* Y6Se2S3 (C2/m), lutetium-for-yttrium substitution (next to 6 S), 1 in 18: HSE03 electronic density of states near the Fermi level (within about 0.4 eV) 0.525 states/eV per atom
* titanium niobium nickel germanide Ti4NbNi3Ge4 (Pm), copper-for-nickel substitution (3-fold site), 1 in 6: DFT-r2SCAN electronic density of states near the Fermi level (within about 0.4 eV) 0.643 states/eV per atom
* Fe2ZnAl intermetallic (P4/mmm): PBEsol+SOC electronic density of states near the Fermi level (within about 0.4 eV) 0.715 states/eV per atom, largest single-site spin moment (m_max) 2.145 μ_B, magnitude of the largest atomic orbital magnetic moment 0.060 μ_B
* PtCu6 (I4/mmm), neutral Cu vacancy (site 3 of 3), 35-atom cell: DFT-HSE06 electronic density of states near the Fermi level (within about 0.4 eV) 0.257 states/eV per atom
* Hf2Nb2CN3 (P2/m), neutral carbon vacancy, 32-atom cell: DFT-PBEsol electronic density of states near the Fermi level (within about 0.4 eV) 0.383 states/eV per atom
* zirconium molybdenum germanide Zr2Mo3Ge4 (P2_1/c): DFT-HSE06 electronic density of states near the Fermi level (within about 0.4 eV) 0.507 states/eV per atom
* aluminum zirconium carbide Al4Zr2C5 (C2/m), scandium-for-zirconium substitution, 1 in 6: DFT (LDA) electronic density of states near the Fermi level (within about 0.4 eV) 0.179 states/eV per atom
* L12 FePd3 (Pm-3m): DFT (LDA) electronic density of states near the Fermi level (within about 0.4 eV) 1.181 states/eV per atom, spin polarization near EF -54.25 %, largest single-site spin moment (m_max) 3.144 μ_B; vs experiment: ordered moment 2.7 μB (Cu3Au type, for Fe)
* Fe4Pt intermetallic (I4/m), zinc-for-platinum substitution, 1 in 5: DFT-HSE06 electronic density of states near the Fermi level (within about 0.4 eV) 0.315 states/eV per atom, spin polarization near EF -28.03 %, total magnetic moment per cell 61.38 μ_B, largest single-site spin moment (m_max) 3.179 μ_B
* ScHfZrAl3 (Imm2): rev-vdW-DF2 electronic density of states near the Fermi level (within about 0.4 eV) 0.756 states/eV per atom
* Ca2Pt4AgGa3 (P-4m2): TM electronic density of states near the Fermi level (within about 0.4 eV) 0.365 states/eV per atom
* ruthenium nickel aluminum germanide Ru4NiAl3Ge2 (C2/m): DFT-HSE06 electronic density of states near the Fermi level (within about 0.4 eV) 0.135 states/eV per atom, ΔE_mix vs. C2/m Ru4NiGe5 and C2/m Ru4NiAl5 -99.05 meV/atom
* HfAu intermetallic (Pmma): HISS (remark: doubtful: it relaxed to a cell whose proportions differ from the given one's by over 8%) electronic density of states near the Fermi level (within about 0.4 eV) 0.728 states/eV per atom
* lanthanum copper gold germanide LaCuAuGe2 (I-4m2): DFT-HSE06 electronic density of states near the Fermi level (within about 0.4 eV) 0.221 states/eV per atom
* manganese silicide Mn3Si4 (I4/mmm): GAM electronic density of states near the Fermi level (within about 0.4 eV) 0.545 states/eV per atom, spin polarization near EF -34.35 %, largest single-site spin moment (m_max) 0.787 μ_B
* karelianite (V2O3), tungsten-for-vanadium substitution, 1 in 16: DFT-r2SCAN (remark: doubtful) electronic density of states near the Fermi level (within about 0.4 eV) 0.447 states/eV per atom, largest single-site spin moment (m_max) 1.613 μ_B